1. InGaZnO₄ in the amorphous phase, Ga atom (bonded to 4 O; 2.50 Å from the defect) at interstitial H (charge -1; as H on metal; nearest metals Ga at 1.5 Å, Zn at 2.3 Å, Ga at 2.5 Å, Ga at 2.9 Å and Zn at 3.0 Å): r²SCAN (remark: such values missed their lab check; a learned potential made the glass; the structure isn't a minimum in HSE06; usually not the lowest form at this charge) ⁷¹Ga quadrupole coupling constant (C_Q) -23.3 MHz, asymmetry parameter of the nuclear quadrupole interaction 0.56
2. amorphous phase of In-Ga-Zn-O with 1:3:2 cation stoichiometry, Ga atom (bonded to 4 O at 1.82 to 1.85 Å), defect-free, melt-quenched sample 4: r²SCAN with semicore states (remark: such values missed their lab check; a learned potential made the glass) ⁷¹Ga quadrupole coupling constant (C_Q) -12.8 MHz
3. amorphous In-Ga-Zn oxide (In:Ga:Zn = 2:1:1), Ga atom (bonded to 5 O; 3.74 Å from the defect) at an O vacancy holding one H (charge -1; as H on metal; the missing O was bonded to 2 Ga and 1 Zn; nearest metals Ga at 1.7 Å, Ga at 1.9 Å, Zn at 2.4 Å, Ga at 2.6 Å and Ga at 3.7 Å): r²SCAN (remark: such values missed their lab check; a learned potential made the glass; the structure isn't a minimum in HSE06; metals trap two of the electrons, and in HSE06 such forms are almost never as stable as charge +1) ⁷¹Ga quadrupole coupling constant (C_Q) 6.3 MHz, asymmetry parameter of the nuclear quadrupole interaction 0.81
4. amorphous Ga2O3, Ga atom (bonded to 4 O; 3.03 Å from the defect) at interstitial H (charge -1; as H on metal; nearest metals Ga at 1.5 Å, Ga at 3.0 Å, Ga at 3.1 Å, Ga at 3.1 Å and Ga at 3.2 Å): r²SCAN (remark: such values missed their lab check; a learned potential made the glass; usually not the lowest form at this charge) ⁷¹Ga quadrupole coupling constant (C_Q) -26.0 MHz, asymmetry parameter of the nuclear quadrupole interaction 0.70
5. amorphous phase of In-Ga-Zn-O with 1:2:1 cation stoichiometry, Ga atom (neighbours O at 1.83, 1.87, 1.99 and 2.12 Å; H at 1.65 Å; nearest metal Zn at 2.72 Å; 1.65 Å from the defect) at interstitial H (charge -1; as H on metal; nearest metals Ga at 1.7 Å, In at 2.1 Å, In at 2.4 Å, Zn at 2.8 Å and In at 3.0 Å): HSE06 on r²SCAN geometries (remark: such values missed their lab check; a learned potential made the glass; usually not the lowest form at this charge; includes a lasting rearrangement of the glass) ⁷¹Ga quadrupole coupling constant (C_Q) -27.7 MHz, asymmetry parameter of the nuclear quadrupole interaction 0.38
6. amorphous phase of In-Ga-Zn-O with 4:2:3 cation stoichiometry, Ga atom (bonded to 5 O; to 4 O without the defect; 3.52 Å from the defect) at an O vacancy holding two H (charge +2; as one H on metal and a hydroxyl; the missing O was bonded to 4 In; nearest metals In at 2.1 Å, In at 2.3 Å, In at 2.6 Å, In at 2.6 Å and In at 3.3 Å): LAK on r²SCAN geometries (remark: such values missed their lab check; a learned potential made the glass) ⁷¹Ga quadrupole coupling constant (C_Q) -22.5 MHz
7. amorphous phase of In-Ga-Zn-O with 3:1:2 cation stoichiometry, Ga atom (bonded to 4 O; 3.52 Å from the defect) at an O vacancy (charge 0; the missing O was bonded to 1 In and 3 Zn; nearest metals In at 1.7 Å, Zn at 2.0 Å, Zn at 2.3 Å, Zn at 2.5 Å and Zn at 3.4 Å): LAK on r²SCAN geometries (remark: such values missed their lab check; a learned potential made the glass; it may ionize in a larger cell) ⁷¹Ga quadrupole coupling constant (C_Q) 14.2 MHz
8. amorphous Ga-Zn oxide (Ga:Zn = 5:1), Ga atom (bonded to 3 O and 1 H; to 4 O without the defect; 1.84 Å from the defect) at an O vacancy holding two H (charge +2; as one H on metal and a hydroxyl; the missing O was bonded to 3 Ga; nearest metals Ga at 1.8 Å, Ga at 1.9 Å, Ga at 2.2 Å, Ga at 3.4 Å and Ga at 3.7 Å): LAK on r²SCAN geometries (remark: such values missed their lab check; a learned potential made the glass) ⁷¹Ga quadrupole coupling constant (C_Q) 47.1 MHz
9. amorphous phase of In-Ga-Zn-O with 1:4:1 cation stoichiometry, Ga atom (bonded to 4 O; 2.55 Å from the defect) at interstitial H (charge -1; as a hydroxyl; nearest metals Ga at 2.4 Å, In at 2.4 Å, Ga at 2.6 Å, Ga at 2.7 Å and Ga at 3.3 Å): LAK on r²SCAN geometries (remark: such values missed their lab check; a learned potential made the glass; metals trap two of the electrons, and in HSE06 such forms are almost never as stable as charge +1; includes a lasting rearrangement of the glass) ⁷¹Ga quadrupole coupling constant (C_Q) -20.7 MHz
10. amorphous phase of In-Ga-Zn-O with 1:1:2 cation stoichiometry, Ga atom (bonded to 4 O; 3.71 Å from the defect) at an O vacancy holding one H (charge -1; as H on metal; the missing O was bonded to 1 In, 1 Ga and 2 Zn; nearest metals Zn at 2.1 Å, In at 2.3 Å, Zn at 2.3 Å, Ga at 2.5 Å and Ga at 3.4 Å): HSE06 on r²SCAN geometries (remark: such values missed their lab check; a learned potential made the glass; metals trap two of the electrons, and in HSE06 such forms are almost never as stable as charge +1; includes a lasting rearrangement of the glass) ⁷¹Ga quadrupole coupling constant (C_Q) 8.6 MHz
11. non-crystalline In-Ga oxide of metal composition In:Ga = 2:1, Ga atom (bonded to 5 O; 3.81 Å from the defect) at an O vacancy holding one H (charge +1; as H on metal; the missing O was bonded to 2 In and 1 Ga; nearest metals Ga at 1.9 Å, In at 2.0 Å, In at 2.1 Å, Ga at 3.4 Å and In at 3.6 Å): HSE06 on r²SCAN geometries (remark: such values missed their lab check; a learned potential made the glass) ⁷¹Ga quadrupole coupling constant (C_Q) 19.0 MHz